Computed values

V₂Re₃B₃ [I4cm, no. 108] by r2SCAN => heat of formation -0.46 eV per atom